Simulation summary

[DFT (r2SCAN)] trigonal AlCo4Fe (P3m1, No. 156): density ρ = 7.75 g/cm3, decomposition energy (negative if stable) = 36 meV/atom, E_coh per atom = 4.75 eV/atom, total DOS at the Fermi energy = 0.63 per eV per atom
[DFT (r2SCAN)] TmNb2B6 (P6/mmm): density ρ = 7.90 g/cm3, decomposition energy (negative if stable) = 19 meV/atom, total DOS at the Fermi energy = 0.22 per eV per atom
[DFT (PBEsol)] D023 HfAl3 (I4/mmm): density ρ = 6.43 g/cm3, decomposition energy (negative if stable) = -69 meV/atom, total DOS at the Fermi energy = 0.29 per eV per atom [lab value: density 6.31 g/cm³ (X-ray)]
[DFT (r2SCAN)] La2Zn2O5 (Pnma): density ρ = 6.49 g/cm3, decomposition energy (negative if stable) = 52 meV/atom, E_coh per atom = 5.50 eV/atom
[DFT (r2SCAN)] Zr8C4O3 (R-3m): density ρ = 6.78 g/cm3, decomposition energy (negative if stable) = 13 meV/atom, E_coh per atom = 7.39 eV/atom, total DOS at the Fermi energy = 0.31 per eV per atom
[DFT (r2SCAN)] ScCu (Pnma): density ρ = 5.11 g/cm3, decomposition energy (negative if stable) = 26 meV/atom, E_coh per atom = 4.21 eV/atom, total DOS at the Fermi energy = 0.76 per eV per atom
[DFT (r2SCAN)] orthorhombic GaZnON (Pmc2_1, No. 26): density ρ = 5.89 g/cm3, decomposition energy (negative if stable) = 42 meV/atom, E_coh per atom = 4.10 eV/atom
[r2SCAN+rVV10] tetragonal TaIrO4 (I4_1md, No. 109): density ρ = 10.73 g/cm3, decomposition energy (negative if stable) = 96 meV/atom, E_coh per atom = 6.66 eV/atom
[DFT (r2SCAN)] orthorhombic TaScO4 (Pbcn, No. 60): density ρ = 6.98 g/cm3, decomposition energy (negative if stable) = 84 meV/atom, E_coh per atom = 7.29 eV/atom
[r2SCAN+rVV10] tetragonal Zn2HgMgSe4 (I-4, No. 82): density ρ = 5.62 g/cm3, decomposition energy (negative if stable) = 22 meV/atom, E_coh per atom = 2.91 eV/atom
[r2SCAN+rVV10] Ta2V3Ru (P-3m1): density ρ = 11.66 g/cm3, decomposition energy (negative if stable) = 160 meV/atom, E_coh per atom = 6.52 eV/atom, total DOS at the Fermi energy = 1.08 per eV per atom
[r2SCAN+rVV10] orthorhombic CdSr2As2 (Cmc2_1, No. 36): density ρ = 5.10 g/cm3, decomposition energy (negative if stable) = -72 meV/atom, E_coh per atom = 3.42 eV/atom
[DFT (r2SCAN)] orthorhombic Ni5HoSi2 (Immm, No. 71): density ρ = 8.23 g/cm3, decomposition energy (negative if stable) = 39 meV/atom, total DOS at the Fermi energy = 0.47 per eV per atom
[r2SCAN+D4] monoclinic GaSb24As7S48 (Cm, No. 8): density ρ = 4.26 g/cm3, decomposition energy (negative if stable) = 24 meV/atom
[DFT (r2SCAN)] hexagonal CdZr3C2 (P6_3/mmc, No. 194): density ρ = 6.82 g/cm3, decomposition energy (negative if stable) = 1 meV/atom, E_coh per atom = 6.34 eV/atom, total DOS at the Fermi energy = 0.34 per eV per atom
[DFT (r2SCAN)] triclinic Ba3P2Se4O4 (P-1, No. 2): density ρ = 4.72 g/cm3, decomposition energy (negative if stable) = -1 meV/atom, E_coh per atom = 4.87 eV/atom
[DFT (r2SCAN)] orthorhombic AgSr2Ba (Pnma, No. 62): density ρ = 3.83 g/cm3, decomposition energy (negative if stable) = 18 meV/atom, E_coh per atom = 2.26 eV/atom, total DOS at the Fermi energy = 0.75 per eV per atom
[r2SCAN+rVV10] tetragonal ZnSr3Ba4 (P4/mmm, No. 123): density ρ = 3.44 g/cm3, decomposition energy (negative if stable) = 9 meV/atom, E_coh per atom = 2.11 eV/atom, total DOS at the Fermi energy = 0.71 per eV per atom
[DFT (r2SCAN)] karrooite (MgTi2O5) (Cmcm): density ρ = 3.66 g/cm3, decomposition energy (negative if stable) = -2 meV/atom, E_coh per atom = 6.44 eV/atom [lab value: density 3.66 g/cm³]
[DFT (r2SCAN)] Y2Pt4AlSi3 (P-4m2): density ρ = 10.22 g/cm3, decomposition energy (negative if stable) = -10 meV/atom, E_coh per atom = 6.06 eV/atom, total DOS at the Fermi energy = 0.49 per eV per atom
[DFT (r2SCAN)] monoclinic Hg3O5As (P2_1/c, No. 14): density ρ = 8.76 g/cm3, decomposition energy (negative if stable) = -8 meV/atom, E_coh per atom = 2.85 eV/atom
[r2SCAN+rVV10] orthorhombic GeSbTe2Se (Cmc2_1, No. 36): density ρ = 6.02 g/cm3, decomposition energy (negative if stable) = 61 meV/atom, E_coh per atom = 3.02 eV/atom, total DOS at the Fermi energy = 0.24 per eV per atom
[r2SCAN+rVV10] Cu2In2Se3S (C2): density ρ = 5.57 g/cm3, decomposition energy (negative if stable) = 2 meV/atom, E_coh per atom = 3.65 eV/atom
[DFT (r2SCAN)] MnPt5 (Cmmm): density ρ = 18.89 g/cm3, decomposition energy (negative if stable) = -4 meV/atom, E_coh per atom = 5.63 eV/atom, total DOS at the Fermi energy = 0.77 per eV per atom
[DFT (LDA)] orthorhombic Al2Pd5Si (Pbam, No. 55): density ρ = 9.33 g/cm3, decomposition energy (negative if stable) = 23 meV/atom, total DOS at the Fermi energy = 0.38 per eV per atom
[r2SCAN+rVV10] Zr2Te3 (R-3): density ρ = 6.62 g/cm3, decomposition energy (negative if stable) = 2 meV/atom, E_coh per atom = 4.97 eV/atom, total DOS at the Fermi energy = 0.43 per eV per atom
[DFT (r2SCAN)] orthorhombic CdSc2N (Cmcm, No. 63): density ρ = 5.44 g/cm3, E_coh per atom = 4.69 eV/atom, total DOS at the Fermi energy = 0.50 per eV per atom
[DFT (r2SCAN)] cubic In4Cd3Ag8Mg (Pm-3m, No. 221): density ρ = 9.12 g/cm3, decomposition energy (negative if stable) = 31 meV/atom, E_coh per atom = 2.40 eV/atom, total DOS at the Fermi energy = 0.20 per eV per atom
[r2SCAN+rVV10] Nb2Te (P4/nmm): density ρ = 8.03 g/cm3, decomposition energy (negative if stable) = 3 meV/atom, E_coh per atom = 5.70 eV/atom, total DOS at the Fermi energy = 0.74 per eV per atom
[r2SCANh] cubic Cu3Er3Sb4 (I-43d, No. 220): density ρ = 9.20 g/cm3, decomposition energy (negative if stable) = -13 meV/atom
[DFT (r2SCAN)] orthorhombic Ti2HfO (Cmmm, No. 65): density ρ = 8.31 g/cm3, decomposition energy (negative if stable) = -45 meV/atom, E_coh per atom = 6.20 eV/atom, total DOS at the Fermi energy = 0.48 per eV per atom
[r2SCAN+D4] alpha-ZrNI (Pmmn): density ρ = 5.22 g/cm3, decomposition energy (negative if stable) = -131 meV/atom [lab value: density 5.31 g/cm³ (FeOCl type, X-ray density, X-ray powder diffraction)]